DFT results

Formula; Space group; System; Theory; Remark; Result
(01-12) face of α-AlF₃ after addition of one AlF₃ formula unit; -; reaction Al(CH3COO)* + 2 F* → AlF2(CH3COO)(g) at the added Al atom (originally bonded to 5 F), A = 1.92 nm² per surface cell; rev-vdW-DF2//r²SCAN+rVV10; "not checked against measurements; a state may be metastable"; desorption energy (E_des) of the etch product 2.91 eV
C₂H₅(a) → CH₃CH(a) + H(a) on the Ir(100) facet; -; -; rev-vdW-DF2; -; "C–H distance in the transition state, breaking bond 1.52 Å; imaginary frequency of the transition state (magnitude, rigid slab) 687 cm⁻¹; Bader charge on the adsorbate in the transition state (net) -0.08 e; ZPE correction to E_a,fwd -0.12 eV"
zinc-blende GaAs; F-43m; B on Ga's site next to O on As's site, charge +1, Cs symmetry, atom: the defect's O, with 1 B and 1 Ga as neighbours; r2SCAN; the structure may be metastable in r2SCAN; "largest wavenumber from the one-atom partial Hessian (rest of the lattice frozen) 855 cm⁻¹; middle principal Einstein frequency of the atom with the rest of the lattice held fixed 324 cm⁻¹; Einstein wavenumber along the softest principal axis (all other atoms fixed) 254 cm⁻¹"
P substituting for In near the interface of Al₂O₃ with In-terminated InP(001); -; distance into InP from interface 1 of 3.0 Å, interface 1 being the upper (001) face of InP with cation termination, against Al₂O₃, neighbours 4 P; HSE06; "one site in one model; includes a wider rearrangement of the stack; not converged with the cell's size; this method missed its lab check; includes rebonding"; offset ΔQ of the potential energy minima in the configuration coordinate diagram, +2/0 24.2 amu^½ Å